Simulation summary

With r2SCAN, we obtain for BaCuS3 (P21/c) a calculated band gap of 0.63 eV.
With r2SCAN+rVV10, we obtain for scandium thallium carbide (Sc9Tl3C2) (P-3m1) a crystal density of 6.24 g/cm^3, an energy relative to competing phases of 7 meV per atom, a cohesive energy Ec of 4.95 eV/atom and a density of states at the Fermi level of 0.71 per eV per atom.
Calculations on the (10-10) face of Sr-Pt-In compound Sr2Pt3In4 (P-62m) with r2SCAN yield a work function φ of 3.22 eV.
Calculations on rock-salt PbTe (Fm-3m) with HSEsol yield a net magnetization of 0.00 μ_B/atom.
With r2SCAN, we obtain for the (110) face of Hf-Ta-Ga compound HfTa3Ga2 (Fmm2) an Ead of H using r²SCAN of -1.16 eV, an Ead of N using r²SCAN of -2.31 eV and a difference in adsorption energies (H minus N) at the r²SCAN level of 1.152 eV.
With r2SCAN+rVV10, we obtain for lithium tin telluride (LiSn4Te5) (I4/mmm) a compression modulus of 44 GPa.
With an optimally tuned hybrid (PBE-based), we obtain for barium scandium oxide (Ba2Sc2O5) (Ima2) a tuned SR EXX fraction of 24.0 % and a spread of the Wannier function used for tuning of 1.66 Å².
With r2SCAN+rVV10, we obtain for AgTeO3Cl (P-1) a formation enthalpy of -0.66 eV/atom.
With r2SCAN, we obtain for the (011) surface of Ca2Ga3Si (Pmm2) a surface energy per unit area of 1.04 J/m².
With r2SCAN, we obtain for cadmium zinc oxide (Cd3ZnO4) (Pmn2_1) a crystal density of 6.44 g/cm^3, an energy relative to competing phases of 60 meV per atom and a cohesive energy Ec of 3.28 eV/atom.
Calculations on the Pr-Mg-In compound PrMgIn (P-62m) with r2SCAN yield a V/N of 27.6 Å³ per atom.
With r2SCAN, we obtain for the Ta-Pt compound TaPt (P4/mmm) a V/N of 16.1 Å³ per atom.